Computed values

| Crystal | System | Functional | Remark | In 3d core-level binding energy shift relative to the In average in the defect-free film [eV] |
|---|---|---|---|---|
| low-density non-crystalline InGaZnO4 (mass density 5.53 g/cm³) | In atom (with a share of the trapped electrons; neighbours O at 2.09, 2.23, 2.31 and 2.42 Å; nearest metal Zn at 2.79 Å; 1.69 Å from the defect) at an O vacancy holding one H (charge -1; as H on metal; the missing O was bonded to 2 In and 1 Zn; nearest metals Zn at 1.7 Å, In at 1.7 Å, In at 2.3 Å, Zn at 3.2 Å and In at 3.3 Å) | r2SCAN ΔSCF | not checked against measurements; a learned potential made the glass; metals trap two of the electrons, and in HSE06 such forms are almost never as stable as charge +1; without the cell's charged background, about 0.2 eV higher per unit of positive charge | -0.54 |